Calculated properties

According to transition-state theory on HSE06-D3(BJ)//r2SCAN+rVV10 with a ωB97M-V cluster correction, the reaction O-GaMe2* + Me2NNH2 → O-GaMe(NHNMe2)* + CH4 (co-reactant's ligand exchange; following O-H* + GaMe3 → O-GaMe2* + CH4; the grafted Ga is bonded to one O and one OH of the surface) on α-cristobalite SiO2(101) surface with 4.9 single silanol groups/nm² (computational cell spanning 1.63 nm^2) (remark: r2SCAN+rVV10 missed its lab check on barriers) has a log10(k/s⁻¹) from the adsorbed state at 100 °C of -6.2, a log10(k/s⁻¹) from the adsorbed state at 200 °C of -2.4, a log10(k/s⁻¹) from the adsorbed state at 300 °C of 0.0 and a log10(k/s⁻¹) from the adsorbed state at 400 °C of 1.7. According to r2SCAN-D4/SMD//B3LYP-D4 with no outer waters, the aqueous conversion of [NbO(C3H2O4)(C3H3O4)(H2O)2] (distorted pentagonal bipyramidal, singlet, ligand bound by 4 carboxyl O, protonated at carboxyl O) to [NbO(C3H2O4)(C3H3O4)(H2O)] (octahedral, singlet, ligand bound by 4 carboxyl O, protonated at carboxyl O) (balanced by liquid water; ligand, in any protonation state: malonate) (remark: not checked against measurements) has a standard Gibbs energy change at 25 °C of 7.2 kJ/mol. At the binary-encounter-Bethe (BEB) theory on G0W0 levels//ωB97X-D3(BJ) level, gaseous HCN (name: hydrogen cyanide) (remark: not checked against measurements) shows a total ionization cross section at an incident electron energy of 15 eV of 0.172 Å², a total ionization cross section at an incident electron energy of 20 eV of 0.922 Å², a total ionization cross section at an incident electron energy of 30 eV of 2.12 Å², a total ionization cross section at an incident electron energy of 50 eV of 3.26 Å², a total ionization cross section at an incident electron energy of 70 eV of 3.58 Å² and a total ionization cross section at an incident electron energy of 100 eV of 3.59 Å². At the ωB97M-V/SMD//B3LYP-D4 level, the aqueous oxidation of the Ge-Si bond of GeH(SiH3)2-SiH3 (a cluster model of SiGe) by peracetic acid with HF (3 further explicit waters, etchant at 1 mol/L, its parts already together, one-step oxidation) (remark: this method missed its lab check) shows an electronic energy of the reactant complex relative to the isolated reactants of -26.0 kJ/mol, an electronic energy of the transition state relative to the separated reactants (Ge-O forms, Si-O forms, Ge-Si breaks, O-O breaks and 4 H transfers) of 62.5 kJ/mol and an electronic energy of the post-reactive complex measured from the reactants at infinite separation of -457.2 kJ/mol. According to GGA-PBEsol, Ge_i migration in rhombohedral AlLaO3 (path: the lowest for long-range travel along one line, charge +4) (remark: not checked against measurements) has an Em of 1.16 eV. At the HSE level, substitutional Cl on the O site in cubic Y2O3 (Ia-3) (M_tot = 1 μ_B at q = 0, M_tot = 2 μ_B at q = -1) (remark: the host also self-traps holes; such energies were too low in their lab check) shows a vertical transition energy for radiative hole capture, initial charge state -1 of 3.86 eV. According to harmonic transition-state theory on RPBE//rev-vdW-DF2, on Pt(111), the step SiHOC(CH3)(CHC(CH3)(O))(a) → acac(a) + SiH(a) (acac: acetylacetonate) has a log10(k1/s⁻¹), forward step, T = 200 °C of 6.5, a log10(k1/s⁻¹), forward step, T = 300 °C of 7.8, a log10(k1/s⁻¹), forward step, T = 400 °C of 8.7 and a log10 of the reverse reaction rate per site in s⁻¹ at unit coverages and 300 °C of 13.1. At the r2SCAN on HSE06 geometries level, substitutional Mg on the Hf site in polar orthorhombic HfO2 (Pca2_1) (charge -1, spin 1/2, about C1 symmetry, nucleus: O with 2 Hf at 1.99 to 2.07 Å and 1 Mg at 2.15 Å, 2.67 Å from the atom with the most spin) (remark: this charge is never the stable one; the electron may be partly the host's own; in a test radical the isotropic part was over 25% off the all-electron value) shows an a_iso(¹⁷O) of -9.93 MHz and a ¹⁷O anisotropic hfi parameter (A∥ − a)/2 of -10.1 MHz.